Simulation summary

- a Si dangling bond (backed by three O) near the interface of SiO2 on Si(001) under 1.5% biaxial tension, 3.6 Å into the amorphous SiO2 from interface 2, Fermi level at the VBM of Si, against H2 molecules: r2SCAN meta-GGA (remark: one site in one model; a lower electronic state wasn't relaxed; not checked against measurements) E_form(q = -1) with respect to the H-passivated site 3.15 eV
- Si dangling bond (backed by three Si) near the interface of HfO2/nitrided SiO2 on Si(001), 1.1 Å into the Si from interface 1, the upper (001) face of Si against SiO2, Fermi level at the VBM of Si, against H2 molecules: r2SCAN meta-GGA (remark: one site in one model; not checked against measurements) E_form(q = +1) with respect to the H-passivated site 0.57 eV, E_form(q = 0) with respect to the H-passivated site 0.68 eV, E_form(q = -1) with respect to the H-passivated site 1.15 eV
- a Ga dangling bond (backed by three N) near the interface of Si3N4 on the polar faces of Al0.25Ga0.75N, 0.6 Å into the Al0.25Ga0.75N from interface 1, the metal face, (0001), of Al0.25Ga0.75N against Si3N4, Fermi level at the VBM of Al0.25Ga0.75N, against H2 molecules: HISS (remark: one site in one model; the defect moves or rebonds away from this site; not checked against measurements) E_form(q = -1) with respect to the H-passivated site 4.23 eV
- a Si dangling bond (backed by three C) near the interface of SiO2 on the polar faces of 4H-SiC, 0.8 Å into the 4H-SiC from interface 1, the Si face, (0001), of 4H-SiC against SiO2, Fermi level at the VBM of 4H-SiC, against H2 molecules: HSE06 hybrid DFT (remark: one site in one model; not checked against measurements) E_form(q = +1) with respect to the H-passivated site -0.37 eV, E_form(q = 0) with respect to the H-passivated site 1.35 eV, E_form(q = -1) with respect to the H-passivated site 4.40 eV
- AsGaIn≡As• centre near the interface of Al₂O₃ on As-terminated In₀.₅Ga₀.₅As(001), 0.9 Å into the In0.5Ga0.5As from interface 1, the upper As-terminated (001) face of In0.5Ga0.5As against Al2O3, Fermi level at the VBM of In0.5Ga0.5As, against H2 molecules: HSE06 hybrid DFT (remark: one site in one model; not checked against measurements) E_form(q = +1) with respect to the H-passivated site 0.92 eV, E_form(q = -1) with respect to the H-passivated site 0.72 eV
- a Si dangling bond (backed by two N and one O) near the interface of Si4O5N2 on Si(001), 1.9 Å into the amorphous Si4O5N2 from interface 1, Fermi level at the VBM of Si, against H2 molecules: HSE06 hybrid DFT (remark: one site in one model; not checked against measurements) E_form(q = +1) with respect to the H-passivated site 0.69 eV, E_form(q = 0) with respect to the H-passivated site 1.82 eV, E_form(q = -1) with respect to the H-passivated site 3.42 eV
- N dangling bond (backed by three Ga) near the interface of Si$_{3}$N$_{4}$ on the polar faces of GaN, defect 1.1 Å deep in GaN from Si$_{3}$N$_{4}$/GaN interface 2, (000$\bar{1}$) N face, E$_{F}$ − E$_{V}$ = 0 in GaN, vs. molecular H$_{2}$: HSE06 hybrid DFT (remark: one site in one model; not checked against measurements) E_form(q = 0) with respect to the H-passivated site 2.64 eV, E_form(q = -1) with respect to the H-passivated site 4.01 eV
- O dangling bond (backed by one Al) near the interface of amorphous Al₂O₃ on monolayer WSe₂, 1.2 Å into the amorphous Al2O3 from interface 2, Fermi level at the VBM of monolayer WSe2, against H2 molecules: HISS (remark: one site in one model; the defect moves or rebonds away from this site; not checked against measurements) E_form(q = -1) with respect to the H-passivated site 1.64 eV